We ran PBEsol on hexagonal Ru$_6$GaSn (P$\bar{6}$m2, no. 187) (in the unit cell of Mn$_6$GaSn) and found that its density of states within about 0.2 eV of the Fermi energy is 1.338 states/eV per atom.
We ran PBEsol on Nb (niobium) (under biaxial strain of -1.5% in the (001) plane) and found that its density of states within about 0.2 eV of the Fermi energy is 1.449 states/eV per atom, its mean magnitude of the group velocity on the Fermi surface is 5.780 10⁵ m/s, its strain energy is 6.715 meV atom⁻¹ and its average in-plane normal stress (+ tensile, − compressive) is -4.205 GPa.